DFT results

Formula & Case & Theory & Remark & Result \\
\hline
AlCl₃ on chlorinated monoclinic HfO₂(1̄11) with 2.3 terminal and 6.9 bridging Cl per nm² & molecular adsorption, coverage 0.76 nm⁻² & ωB97M-V//r²SCAN+rVV10 & not checked against measurements & adsorption energy with respect to 1/2 Al₂Cl₆(g) -0.37 eV \\
AlCl₃ on AlN(0001) covered by F at three-quarters of a monolayer, counted per top Al atom & molecular adsorption, coverage 1.00 nm⁻² & HSE06-D3//r²SCAN+rVV10 & not checked against measurements; partly dissociated, with a bond stretched by over 18%; the slab has an unscreened polarization field; at best metastable, as a reacted form is lower in r2SCAN+rVV10; a bond of the surface opens & adsorption energy with respect to 1/2 Al₂Cl₆(g) -3.23 eV \\
atomic O on the Si-terminated tetragonal MoSi2(112) surface & O areal density 1.2 nm⁻², minimum-energy site & rev-vdW-DF2 & this method missed its lab check on pure metals & adsorption energy of O relative to H₂O(g) − H₂(g) (negative = exothermic) -0.93 eV \\
2×2 Ga adatom structure of clean GaN(0001̄) & reaction GaCl(g) → GaCl* (adsorption of a growth species), 1.05 nm² slab cell & rev-vdW-DF2//r²SCAN+rVV10 & not checked against measurements; a bond of the slab itself opens; includes a rearrangement of the surface & energy change on adsorption ΔE -2.09 eV \\
2×1 reconstruction of the clean Ge(001) surface & reaction Sb2(g) → Sb2* (adsorption of a growth species), 2.56 nm² slab cell & rev-vdW-DF2//r²SCAN+rVV10 & not checked against measurements & energy change on adsorption ΔE -2.98 eV \\
Si adsorbed on Al/Sc-terminated Al₃Sc(111) & Si areal density 1.1 nm⁻², minimum-energy site & RPBE on rescaled rev-vdW-DF2 geometries & the same calculation in rev-vdW-DF2 missed its lab check on pure metals & adsorption energy (Si taken from solid Si, negative if exothermic) -0.35 eV \\
AlCl₃ adsorbed on the clean InAs(110) surface & molecular adsorption, coverage 0.64 nm⁻² & HSE06-D3//r²SCAN+rVV10 & the same calculation in r2SCAN+rVV10 missed its lab check & adsorption energy with respect to 1/2 Al₂Cl₆(g) -1.66 eV \\
individual CO molecule on an unsupported, one-atom-thick h-BN membrane perforated by removing one six-atom ring, with each of the 6 rim atoms bonded to one hydrogen atom & - & RPBE-D3(0) on r²SCAN+rVV10 geometries & r2SCAN+rVV10 missed its lab check on the few such cases measured & adsorption energy (in its physisorption well on the way out, negative if bound) -0.134 eV; adsorption energy (in its physisorption well on the way in, negative if bound) -0.121 eV \\
AlMe3 adsorbed on β-Si3N4(10-10) with 4.5 NH2 and 4.5 NH per nm² & coverage 0.76 per nm², intact & HSE06-D3//r²SCAN+rVV10 & not checked against measurements & E(adsorbate/surface) − E(surface) − ½E(Al2Me6) -1.17 eV \\
AlMe2Cl adsorbed on bare hexagonal La2O3(0001) & molecular adsorption, coverage 0.83 nm⁻² & r²SCAN+rVV10 & not checked against measurements & adsorption energy relative to half a free dimethylaluminium chloride molecule, [AlMe2Cl]2 -2.15 eV \\
atomic H on the Rh(111) surface & 1.8 H atoms/nm², most stable site & r²SCAN+rVV10 on rescaled rev-vdW-DF2 geometries & the same calculation in rev-vdW-DF2 missed its lab check on pure metals; the slab may have a lower magnetic state & ΔE_ads for ½ H₂(g) + * → H* (negative if exothermic) -0.62 eV \\
adsorbed AlCl₃ on TMS-capped α-cristobalite SiO₂(101), 2.4 O-TMS/nm² and 2.4 OH/nm² & molecular adsorption, coverage 0.61 nm⁻² & r²SCAN+rVV10 & not checked against measurements; distant slab atoms move, so it may depend on the cell's size; one of several forms of this termination & adsorption energy with respect to 1/2 Al₂Cl₆(g) -0.87 eV \\
adsorbed TMA on the clean MgO (100) facet & molecular adsorption, coverage 0.71 nm⁻² & HSE06-D3//r²SCAN+rVV10 & not checked against measurements & E(adsorbate/surface) − E(surface) − ½E(Al2Me6) -1.79 eV \\
AlMe3 adsorbed on bare α-Al2O3(0001) & molecular adsorption, coverage 0.73 nm⁻² & rev-vdW-DF2//r²SCAN+rVV10 & not checked against measurements; at best metastable, as a reacted form is lower in r2SCAN+rVV10 & E(adsorbate/surface) − E(surface) − ½E(Al2Me6) -3.08 eV \\
AlMe3 adsorbed on bare C54-TiSi2(001) & molecular adsorption, coverage 0.64 nm⁻² & r²SCAN+rVV10 & not checked against measurements; the thin slab distorts; the surface is metastable, as it has a lower form; a bond of the surface opens & E(adsorbate/surface) − E(surface) − ½E(Al2Me6) -1.39 eV \\
surface-bound atomic boron on ruthenium (0001) & B areal density 1.7 nm⁻², minimum-energy site & RPBE on rescaled rev-vdW-DF2 geometries & the same calculation in rev-vdW-DF2 missed its lab check on pure metals & ΔE_B = E(B*) + (3/2) E(H₂, gas) − E(*) − E(BH₃, gas) -0.85 eV \\
atomic B on the stepped Mo(321) surface & B areal density 1.8 nm⁻², minimum-energy site & RPBE on rescaled rev-vdW-DF2 geometries & the same calculation in rev-vdW-DF2 missed its lab check on pure metals & ΔE_B = E(B*) + (3/2) E(H₂, gas) − E(*) − E(BH₃, gas) -1.01 eV \\
AlMe3/Si(111):H with one H on every top Si atom & molecular adsorption, coverage 0.87 nm⁻² & rev-vdW-DF2//r²SCAN+rVV10 & not checked against measurements & E(adsorbate/surface) − E(surface) − ½E(Al2Me6) 0.02 eV \\
one H2 molecule on free-standing graphene with a six-atom hole (one ring) & - & HSE06-D3(BJ) on r²SCAN+rVV10 geometries & r2SCAN+rVV10 missed its lab check on the few such cases measured; the molecule can also react with the sheet & adsorption energy E_ads in the physisorbed state (negative when bound) -0.056 eV \\
AlMe3 adsorbed on fluorinated wurtzite ZnO(10-10), with 11.9 F per nm² & molecular adsorption, coverage 0.75 nm⁻² & rev-vdW-DF2//r²SCAN+rVV10 & not checked against measurements; the surface is metastable, as it has a lower form; a bond of the surface opens & E(adsorbate/surface) − E(surface) − ½E(Al2Me6) -1.05 eV \\
AlMe2Cl adsorbed on bare anatase TiO2(001) & molecular adsorption, coverage 0.78 nm⁻² & r²SCAN+rVV10 & not checked against measurements; the real surface's reconstruction is left out; at best metastable, as a reacted form is lower in r2SCAN+rVV10 & adsorption energy relative to half a free dimethylaluminium chloride molecule, [AlMe2Cl]2 -2.47 eV \\
AlMe3 adsorbed on TiN(111), with a full layer of NH in the places of the next N & molecular adsorption, coverage 1.08 nm⁻² & vdW-DF2 & not checked against measurements; an idealized termination & E(adsorbate/surface) − E(surface) − ½E(Al2Me6) -0.26 eV \\
AlCl3 adsorbed on bare TaC(100) & coverage 0.78 per nm², intact & vdW-DF2 & the same calculation in r2SCAN+rVV10 missed its lab check & adsorption energy with respect to 1/2 Al₂Cl₆(g) -1.51 eV \\
adsorbate-free GaAs(110) & reaction As2(g) → As2* (adsorption of a growth species), 1.35 nm² slab cell & RPBE//r²SCAN+rVV10 & not checked against measurements & energy change on adsorption ΔE -0.52 eV \\